Relaxed structures from a DFT study of S on Si's site at the Frank partial of interstitial type in Si (Fd-3m)

They can include metastable forms and reference structures, such as a clean host or a free molecule. Learned potentials proposed many of the starting structures, and made any amorphous part.

The defect in the dipole's cell (SSi623, charge +1, net moment 1 μB), relaxed in r2SCAN:
624
Lattice="20.0514 -20.3168 -0.0005 20.2121 20.3168 -0.0013 0 0 15.3992" pbc="T T T"
Si 25.362 -12.386 0.021
Si 18.644 -9.766 0.019
Si 14.114 -9.17 0.004
Si 20.894 -9.013 0.04
Si 14.132 -6.777 0.043
Si 25.558 6.785 0.042
Si 18.796 9.024 0.039
Si 25.578 9.178 0.003
Si 21.045 9.771 0.018
Si 14.334 12.41 0.016
Si 16.61 12.972 -0.001
Si 25.375 -10.042 0.058
Si 27.66 -9.509 0.101
Si 27.657 -7.125 0.116
Si 20.919 -6.661 0.079
Si 29.922 -6.54 0.127
Si 23.198 -5.97 0.099
Si 16.366 -5.901 0.067
Si 23.239 -3.594 0.139
Si 16.379 -3.52 0.118
Si 11.799 -2.815 0.12
Si 18.657 -2.738 0.128
Si 21.031 2.751 0.127
Si 27.891 2.825 0.12
Si 23.309 3.532 0.116
Si 16.448 3.607 0.139
Si 23.324 5.912 0.066
Si 16.492 5.984 0.099
Si 9.777 6.567 0.132
Si 18.77 6.672 0.078
Si 12.041 7.15 0.119
Si 12.037 9.534 0.101
Si 14.32 10.065 0.057
Si 29.94 -4.139 0.169
Si 25.526 -2.883 0.164
Si 18.706 -0.366 0.191
Si 20.981 0.379 0.191
Si 14.163 2.897 0.167
Si 9.759 4.169 0.177
Si 25.515 -0.463 0.279
Si 14.173 0.474 0.279
Si 11.914 -0.295 0.425
Si 27.774 0.31 0.428
Si 8.301 -1.341 1.472
Si 31.376 1.314 1.459
Si 6.013 -1.136 1.598
Si 33.655 1.103 1.61
Si 5.958 1.126 1.657
Si 3.849 1.959 1.74
Si 37.828 1.984 1.736
Si 22.089 18.347 1.731
Si 19.76 -19.144 1.753
Si 17.569 -15.994 1.838
Si 6.388 -4.771 1.84
Si 8.505 -3.637 1.84
Si 35.853 -1.906 1.786
S 33.75 -1.128 1.761
Si 31.205 3.631 1.84
Si 33.309 4.773 1.839
Si 22.135 16.006 1.836
Si 19.942 19.162 1.751
Si 24.123 -16.057 1.87
Si 19.764 -15.201 1.856
Si 13.081 -13.214 1.866
Si 26.446 -13.245 1.945
Si 19.756 -12.871 1.899
Si 15.263 -12.238 1.888
Si 21.991 -12.141 1.92
Si 15.272 -9.879 1.925
Si 10.808 -9.581 1.891
Si 17.499 -9.022 1.947
Si 10.856 -7.201 1.888
Si 33.335 -4.709 1.877
Si 35.621 -4.216 1.87
Si 6.367 4.745 1.898
Si 28.836 7.205 1.886
Si 22.193 9.031 1.946
Si 28.886 9.585 1.89
Si 24.421 9.887 1.924
Si 17.706 12.159 1.919
Si 24.432 12.244 1.887
Si 19.941 12.882 1.897
Si 26.615 13.22 1.866
Si 13.254 13.273 1.94
Si 19.942 15.212 1.854
Si 28.743 -10.428 2.03
Si 22.011 -9.806 1.961
Si 24.287 -9.177 1.985
Si 31.003 -7.475 2.038
Si 24.307 -6.814 2.021
Si 17.516 -6.659 1.988
Si 26.589 -6.193 2.045
Si 12.976 -6.035 1.971
Si 19.778 -5.883 2.007
Si 12.966 -3.597 2.035
Si 19.809 -3.518 2.049
Si 15.226 -2.737 2.05
Si 24.463 2.749 2.048
Si 19.879 3.531 2.048
Si 26.723 3.608 2.034
Si 19.912 5.895 2.006
Si 26.714 6.045 1.97
Si 13.106 6.213 2.046
Si 22.174 6.67 1.987
Si 15.385 6.831 2.02
Si 8.697 7.507 2.041
Si 15.408 9.196 1.983
Si 17.682 9.823 1.96
Si 10.958 10.458 2.03
Si 26.62 -3.787 2.08
Si 28.902 -3.144 2.131
Si 22.096 -2.787 2.067
Si 22.12 -0.411 2.123
Si 17.567 0.423 2.124
Si 17.592 2.8 2.067
Si 10.792 3.159 2.136
Si 13.069 3.804 2.083
Si 15.302 -0.34 2.177
Si 24.385 0.354 2.174
Si 28.819 -0.713 2.429
Si 10.877 0.719 2.424
Si 8.828 -0.071 3.335
Si 30.877 0.074 3.348
Si 5.037 -1.929 3.545
Si 2.882 -1.158 3.647
Si 7.158 1.597 3.577
Si 34.663 1.902 3.555
Si 20.768 -18.339 3.683
Si 32.561 -1.559 3.664
Si 36.856 -1.12 3.704
Si 2.852 1.155 3.664
Si 36.831 1.185 3.655
Si 34.509 4.201 3.745
Si 18.935 18.347 3.674
Si 20.838 -15.997 3.777
Si 23.055 -15.257 3.798
Si 16.465 -15.241 3.767
Si 16.427 -12.916 3.81
Si 23.083 -12.943 3.842
Si 18.641 -12.104 3.827
Si 11.954 -10.241 3.816
Si 9.707 -6.546 3.803
Si 5.185 -4.218 3.756
Si 9.728 -4.154 3.788
Si 32.273 -3.854 3.801
Si 7.447 3.883 3.82
Si 29.966 4.151 3.783
Si 29.987 6.545 3.797
Si 32.121 7.709 3.794
Si 27.739 10.244 3.815
Si 21.052 12.111 3.826
Si 27.785 12.609 3.795
Si 23.265 12.918 3.808
Si 16.613 12.97 3.835
Si 23.23 15.24 3.766
Si 16.646 15.288 3.797
Si 18.867 16.008 3.775
Si 25.363 -12.384 3.87
Si 25.378 -10.039 3.908
Si 18.646 -9.762 3.868
Si 14.114 -9.17 3.853
Si 20.896 -9.011 3.889
Si 14.132 -6.777 3.892
Si 20.919 -6.659 3.928
Si 23.199 -5.969 3.949
Si 16.366 -5.901 3.917
Si 23.324 5.912 3.916
Si 16.492 5.983 3.948
Si 18.77 6.672 3.928
Si 25.558 6.786 3.891
Si 18.796 9.023 3.888
Si 25.578 9.178 3.852
Si 21.045 9.77 3.867
Si 14.321 10.063 3.905
Si 14.336 12.409 3.866
Si 27.664 -9.505 3.951
Si 27.662 -7.119 3.968
Si 29.93 -6.535 3.981
Si 29.949 -4.128 4.022
Si 23.24 -3.593 3.988
Si 16.379 -3.52 3.967
Si 25.527 -2.882 4.015
Si 11.799 -2.815 3.97
Si 18.657 -2.738 3.978
Si 18.706 -0.365 4.041
Si 20.982 0.379 4.041
Si 21.031 2.751 3.977
Si 27.89 2.826 3.968
Si 14.163 2.896 4.017
Si 23.309 3.532 3.966
Si 16.448 3.607 3.989
Si 9.759 4.169 4.027
Si 9.777 6.567 3.981
Si 12.041 7.149 3.968
Si 12.037 9.533 3.951
Si 25.517 -0.461 4.123
Si 14.172 0.474 4.129
Si 11.912 -0.296 4.275
Si 27.776 0.311 4.275
Si 8.302 -1.342 5.323
Si 31.406 1.348 5.332
Si 6.014 -1.137 5.448
Si 5.958 1.125 5.507
Si 33.689 1.161 5.475
Si 19.755 -19.146 5.601
Si 35.867 -1.953 5.618
Si 33.773 -1.092 5.559
Si 3.849 1.958 5.59
Si 37.824 1.991 5.596
Si 22.088 18.349 5.58
Si 19.94 19.16 5.601
Si 24.122 -16.059 5.72
Si 17.566 -15.987 5.691
Si 19.762 -15.199 5.706
Si 13.084 -13.218 5.713
Si 19.757 -12.869 5.748
Si 15.264 -12.235 5.738
Si 10.808 -9.581 5.74
Si 10.856 -7.201 5.737
Si 6.388 -4.771 5.69
Si 33.338 -4.722 5.738
Si 35.633 -4.25 5.727
Si 8.506 -3.638 5.69
Si 31.189 3.646 5.688
Si 6.366 4.743 5.748
Si 33.311 4.77 5.685
Si 28.839 7.203 5.733
Si 28.887 9.584 5.738
Si 24.432 12.244 5.737
Si 19.941 12.883 5.747
Si 26.615 13.219 5.716
Si 19.942 15.214 5.706
Si 22.135 16.007 5.685
Si 26.444 -13.247 5.794
Si 21.992 -12.141 5.77
Si 15.272 -9.877 5.775
Si 22.011 -9.805 5.811
Si 24.287 -9.177 5.835
Si 17.5 -9.02 5.796
Si 17.517 -6.658 5.838
Si 12.976 -6.036 5.82
Si 26.715 6.045 5.819
Si 22.174 6.67 5.837
Si 22.193 9.031 5.796
Si 15.408 9.196 5.832
Si 17.682 9.825 5.808
Si 24.421 9.887 5.774
Si 17.704 12.162 5.766
Si 13.253 13.267 5.789
Si 28.741 -10.432 5.88
Si 31.002 -7.483 5.89
Si 24.307 -6.814 5.87
Si 26.588 -6.194 5.896
Si 19.779 -5.881 5.856
Si 26.623 -3.787 5.929
Si 12.966 -3.598 5.885
Si 19.81 -3.518 5.898
Si 22.098 -2.786 5.916
Si 15.226 -2.737 5.899
Si 24.464 2.75 5.898
Si 17.591 2.8 5.917
Si 19.879 3.531 5.898
Si 26.724 3.609 5.884
Si 13.069 3.803 5.932
Si 19.912 5.895 5.856
Si 13.106 6.212 5.896
Si 15.386 6.831 5.87
Si 8.696 7.504 5.891
Si 10.955 10.453 5.879
Si 28.902 -3.137 5.985
Si 22.123 -0.409 5.972
Si 15.301 -0.341 6.026
Si 17.567 0.423 5.973
Si 24.39 0.355 6.023
Si 10.791 3.158 5.986
Si 28.808 -0.702 6.276
Si 10.876 0.718 6.275
Si 8.825 -0.072 7.187
Si 30.857 0.084 7.186
Si 5.037 -1.929 7.395
Si 32.514 -1.589 7.42
Si 7.155 1.596 7.428
Si 34.672 1.955 7.411
Si 20.766 -18.341 7.531
Si 2.882 -1.158 7.497
Si 36.863 -1.138 7.533
Si 2.851 1.155 7.514
Si 36.82 1.173 7.505
Si 18.943 18.352 7.537
Si 20.836 -15.999 7.626
Si 23.052 -15.26 7.648
Si 16.471 -15.221 7.62
Si 5.185 -4.218 7.606
Si 9.728 -4.156 7.638
Si 29.962 4.16 7.636
Si 34.515 4.24 7.608
Si 29.987 6.551 7.649
Si 32.123 7.71 7.642
Si 27.785 12.608 7.645
Si 23.229 15.24 7.616
Si 18.867 16.011 7.627
Si 16.433 -12.902 7.66
Si 23.08 -12.946 7.692
Si 25.36 -12.389 7.72
Si 18.646 -12.096 7.677
Si 11.956 -10.241 7.665
Si 18.65 -9.756 7.718
Si 14.115 -9.169 7.703
Si 20.898 -9.007 7.739
Si 14.133 -6.776 7.742
Si 9.708 -6.548 7.654
Si 32.245 -3.873 7.658
Si 7.446 3.882 7.67
Si 25.559 6.786 7.741
Si 18.795 9.025 7.737
Si 25.578 9.178 7.702
Si 21.045 9.771 7.717
Si 27.74 10.243 7.665
Si 21.051 12.111 7.676
Si 14.337 12.405 7.716
Si 23.264 12.919 7.658
Si 16.617 12.958 7.692
Si 16.653 15.27 7.653
Si 25.373 -10.045 7.758
Si 27.657 -9.515 7.801
Si 27.652 -7.132 7.817
Si 20.921 -6.657 7.778
Si 29.915 -6.551 7.829
Si 23.2 -5.968 7.798
Si 16.367 -5.901 7.767
Si 23.242 -3.592 7.838
Si 16.38 -3.52 7.817
Si 11.799 -2.816 7.82
Si 18.657 -2.738 7.827
Si 21.031 2.752 7.827
Si 27.89 2.826 7.819
Si 23.309 3.533 7.816
Si 16.448 3.607 7.839
Si 23.324 5.913 7.766
Si 16.491 5.984 7.799
Si 9.776 6.566 7.831
Si 18.77 6.673 7.777
Si 12.04 7.148 7.818
Si 12.036 9.531 7.801
Si 14.32 10.061 7.755
Si 29.933 -4.154 7.872
Si 25.528 -2.882 7.865
Si 18.707 -0.365 7.89
Si 20.982 0.38 7.889
Si 14.163 2.896 7.867
Si 9.758 4.168 7.877
Si 25.514 -0.461 7.977
Si 14.173 0.474 7.979
Si 11.913 -0.296 8.125
Si 27.771 0.312 8.127
Si 8.294 -1.343 9.175
Si 31.39 1.356 9.168
Si 6.004 -1.137 9.303
Si 33.739 -1.115 9.323
Si 33.676 1.146 9.293
Si 35.845 -1.949 9.44
Si 5.955 1.125 9.358
Si 3.846 1.956 9.442
Si 37.826 1.985 9.436
Si 22.097 18.348 9.435
Si 19.758 -19.146 9.453
Si 17.567 -15.991 9.538
Si 6.388 -4.772 9.541
Si 8.505 -3.639 9.54
Si 31.188 3.65 9.537
Si 33.305 4.785 9.539
Si 22.136 16.007 9.536
Si 19.954 19.161 9.454
Si 24.119 -16.06 9.571
Si 19.761 -15.201 9.556
Si 13.08 -13.208 9.567
Si 26.442 -13.249 9.644
Si 19.757 -12.87 9.598
Si 15.264 -12.231 9.589
Si 21.991 -12.142 9.62
Si 15.272 -9.875 9.626
Si 10.811 -9.586 9.592
Si 17.501 -9.018 9.647
Si 10.858 -7.205 9.588
Si 33.331 -4.73 9.585
Si 35.626 -4.247 9.567
Si 6.363 4.741 9.598
Si 28.838 7.206 9.585
Si 22.192 9.032 9.646
Si 28.887 9.585 9.589
Si 24.421 9.887 9.625
Si 17.707 12.154 9.619
Si 24.431 12.244 9.587
Si 19.941 12.883 9.597
Si 26.615 13.218 9.566
Si 13.25 13.262 9.639
Si 19.942 15.213 9.555
Si 28.738 -10.436 9.73
Si 22.01 -9.806 9.661
Si 24.285 -9.179 9.685
Si 30.998 -7.487 9.739
Si 24.305 -6.816 9.72
Si 17.517 -6.656 9.688
Si 26.585 -6.197 9.745
Si 12.977 -6.037 9.671
Si 19.779 -5.881 9.706
Si 12.966 -3.598 9.735
Si 19.81 -3.517 9.748
Si 15.226 -2.737 9.749
Si 24.462 2.75 9.748
Si 19.879 3.533 9.748
Si 26.722 3.61 9.733
Si 19.911 5.897 9.706
Si 26.715 6.046 9.669
Si 13.106 6.212 9.746
Si 22.174 6.67 9.687
Si 15.385 6.832 9.72
Si 8.694 7.501 9.741
Si 15.407 9.197 9.684
Si 17.683 9.82 9.661
Si 10.953 10.45 9.729
Si 26.62 -3.79 9.78
Si 28.898 -3.145 9.833
Si 22.098 -2.786 9.766
Si 22.119 -0.409 9.822
Si 17.568 0.423 9.823
Si 17.592 2.801 9.767
Si 10.791 3.158 9.836
Si 13.069 3.803 9.782
Si 15.302 -0.341 9.876
Si 24.383 0.355 9.873
Si 28.806 -0.706 10.123
Si 10.877 0.718 10.124
Si 8.827 -0.071 11.034
Si 30.86 0.077 11.021
Si 32.524 -1.592 11.217
Si 34.662 1.946 11.23
Si 5.028 -1.929 11.253
Si 36.812 1.17 11.342
Si 7.157 1.596 11.277
Si 20.764 -18.343 11.385
Si 2.871 -1.159 11.36
Si 36.853 -1.141 11.356
Si 2.849 1.154 11.368
Si 18.935 18.353 11.378
Si 20.834 -16 11.478
Si 23.05 -15.261 11.499
Si 16.469 -15.226 11.467
Si 16.432 -12.905 11.509
Si 23.079 -12.947 11.542
Si 18.645 -12.098 11.527
Si 11.956 -10.244 11.521
Si 9.708 -6.548 11.502
Si 5.185 -4.218 11.457
Si 9.729 -4.156 11.487
Si 32.246 -3.869 11.503
Si 7.447 3.882 11.519
Si 29.96 4.164 11.482
Si 34.514 4.232 11.451
Si 29.986 6.553 11.501
Si 32.124 7.706 11.501
Si 27.741 10.241 11.517
Si 21.051 12.112 11.527
Si 27.786 12.607 11.496
Si 23.263 12.919 11.509
Si 16.614 12.96 11.54
Si 23.229 15.241 11.467
Si 16.649 15.272 11.491
Si 18.864 16.012 11.473
Si 25.359 -12.39 11.57
Si 25.372 -10.046 11.608
Si 18.649 -9.758 11.568
Si 14.115 -9.17 11.555
Si 20.897 -9.008 11.589
Si 14.133 -6.777 11.593
Si 20.92 -6.657 11.628
Si 23.199 -5.968 11.648
Si 16.367 -5.901 11.617
Si 23.324 5.913 11.616
Si 16.491 5.985 11.649
Si 18.77 6.674 11.629
Si 25.559 6.786 11.591
Si 18.795 9.026 11.591
Si 25.579 9.178 11.553
Si 21.044 9.771 11.568
Si 14.319 10.064 11.607
Si 14.334 12.408 11.567
Si 27.656 -9.515 11.651
Si 27.651 -7.133 11.666
Si 29.915 -6.55 11.677
Si 29.935 -4.153 11.721
Si 23.24 -3.592 11.688
Si 16.38 -3.52 11.667
Si 25.526 -2.882 11.714
Si 11.799 -2.815 11.67
Si 18.658 -2.738 11.677
Si 18.707 -0.365 11.741
Si 20.982 0.379 11.741
Si 21.032 2.752 11.677
Si 27.889 2.827 11.667
Si 14.163 2.897 11.717
Si 23.31 3.532 11.666
Si 16.449 3.607 11.689
Si 9.758 4.168 11.726
Si 9.776 6.566 11.681
Si 12.04 7.148 11.668
Si 12.036 9.531 11.651
Si 25.51 -0.461 11.824
Si 14.173 0.474 11.828
Si 11.913 -0.296 11.974
Si 27.766 0.312 11.969
Si 8.303 -1.342 13.022
Si 31.392 1.353 13.003
Si 6.015 -1.136 13.15
Si 33.753 -1.113 13.108
Si 33.676 1.142 13.118
Si 5.958 1.125 13.208
Si 19.748 -19.147 13.305
Si 35.849 -1.953 13.274
Si 3.85 1.958 13.291
Si 37.816 1.985 13.273
Si 22.067 18.35 13.296
Si 19.912 19.158 13.317
Si 24.122 -16.059 13.42
Si 17.562 -15.993 13.387
Si 19.758 -15.202 13.406
Si 13.087 -13.226 13.424
Si 19.755 -12.872 13.448
Si 15.264 -12.238 13.439
Si 10.808 -9.582 13.442
Si 10.856 -7.201 13.438
Si 6.388 -4.772 13.39
Si 33.33 -4.715 13.434
Si 35.628 -4.248 13.411
Si 8.506 -3.638 13.389
Si 31.188 3.646 13.381
Si 6.366 4.743 13.448
Si 33.314 4.759 13.395
Si 28.84 7.2 13.44
Si 28.888 9.582 13.443
Si 24.432 12.244 13.437
Si 19.939 12.885 13.448
Si 26.615 13.219 13.416
Si 19.94 15.216 13.402
Si 22.133 16.008 13.387
Si 26.444 -13.248 13.494
Si 21.989 -12.142 13.47
Si 15.272 -9.879 13.477
Si 22.009 -9.807 13.511
Si 24.285 -9.179 13.535
Si 17.5 -9.021 13.497
Si 17.517 -6.659 13.538
Si 12.976 -6.036 13.521
Si 26.715 6.044 13.52
Si 22.174 6.67 13.537
Si 22.193 9.031 13.495
Si 15.407 9.197 13.534
Si 17.681 9.827 13.513
Si 24.421 9.887 13.474
Si 17.702 12.165 13.473
Si 13.249 13.272 13.491
Si 28.74 -10.433 13.579
Si 30.999 -7.483 13.586
Si 24.306 -6.816 13.57
Si 26.586 -6.195 13.594
Si 19.779 -5.882 13.557
Si 26.62 -3.788 13.628
Si 12.966 -3.598 13.585
Si 19.81 -3.518 13.598
Si 22.097 -2.786 13.616
Si 15.226 -2.737 13.599
Si 24.464 2.749 13.598
Si 17.591 2.8 13.616
Si 19.879 3.531 13.598
Si 26.724 3.608 13.583
Si 13.07 3.804 13.632
Si 19.912 5.895 13.556
Si 13.106 6.213 13.596
Si 15.385 6.833 13.571
Si 8.695 7.503 13.591
Si 10.954 10.452 13.579
Si 28.9 -3.141 13.678
Si 22.121 -0.41 13.674
Si 15.302 -0.34 13.726
Si 17.567 0.423 13.673
Si 24.387 0.354 13.725
Si 10.792 3.159 13.686
Si 28.793 -0.707 13.967
Si 10.878 0.719 13.974
Si 32.463 -1.596 14.913
Si 8.829 -0.071 14.884
Si 30.853 0.085 14.853
Si 5.037 -1.929 15.095
Si 7.158 1.597 15.127
Si 34.65 1.863 15.09
Si 20.766 -18.34 15.229
Si 2.882 -1.158 15.199
Si 36.796 -1.125 15.214
Si 2.851 1.156 15.215
Si 36.827 1.179 15.197
Si 20.837 -15.998 15.325
Si 16.455 -15.254 15.321
Si 23.054 -15.259 15.347
Si 5.185 -4.218 15.306
Si 9.729 -4.154 15.337
Si 29.97 4.147 15.337
Si 34.501 4.17 15.319
Si 32.121 7.709 15.345
Si 27.785 12.609 15.345
Si 23.229 15.24 15.315
Si 16.646 15.291 15.346
Si 18.864 16.009 15.326
Si 18.891 18.351 15.256
Si 16.422 -12.926 15.359
Si 23.082 -12.945 15.391
Si 18.637 -12.11 15.377
Si 11.954 -10.241 15.367
Si 9.707 -6.546 15.353
Si 32.255 -3.842 15.355
Si 7.448 3.883 15.369
Si 29.988 6.542 15.356
Si 27.739 10.244 15.366
Si 21.052 12.111 15.375
Si 23.264 12.918 15.357
